Calculated properties

r2SCAN meta-GGA run on zinc-blende GaP, (1 1 0) surface plane finished: E_surf = 0.9 J/m2 [measured: surface energy = 1.5 J/m² (single crystal, (110) face, indentation bend fracture)]
r2SCAN meta-GGA run on Zr6N5 (#12), (2 0 -1) surface plane finished: E_surf = 1.6 J/m2
r2SCAN meta-GGA run on B6TeO12 (Pnnm), (211) surface finished: E_surf = 0.5 J/m2
r²SCAN+rVV10 run on ZnAs2Cl2 (#166), (11-26) surface plane finished: E_surf = 0.5 J/m2
r2SCAN meta-GGA run on Ba2LuTaS6 (P21/c), (100) surface finished: E_surf = 0.6 J/m2
r2SCAN meta-GGA run on NdMnB4 (Pbam), (021) surface finished: E_surf = 2.1 J/m2
r²SCAN+rVV10 run on Cs6SBr (#12), (1 1 -2) surface plane finished: E_surf = 0.1 J/m2
GGA-PBEsol run on ScCo2Si2 (I4/mmm), (104) surface, no spin finished: E_surf = 2.2 J/m2
r²SCAN+rVV10 run on NaAlF4 (#63), (0 1 0) surface plane finished: E_surf = 0.4 J/m2
r²SCAN+rVV10 run on MgHgCd2S4 (#121), (1 1 0) surface plane finished: E_surf = 0.6 J/m2
r²SCAN+rVV10 run on CaIn2SbAs (#164), (0001) surface plane finished: E_surf = 0.9 J/m2
r2SCAN meta-GGA run on Nb3VO8 (#115), (2 0 1) surface plane finished: E_surf = 1.0 J/m2
r2SCAN meta-GGA run on Ta5W4B2 (#65), (1 5 0) surface plane finished: E_surf = 3.6 J/m2
r2SCAN meta-GGA run on ScTc2SiC (#63), (0 0 1) surface plane finished: E_surf = 2.4 J/m2
r2SCAN meta-GGA run on LiBO2 (#62), (0 1 1) surface plane finished: E_surf = 0.3 J/m2
r2SCAN meta-GGA run on rock-salt DyBi, (1 0 0) surface plane finished: E_surf = 0.6 J/m2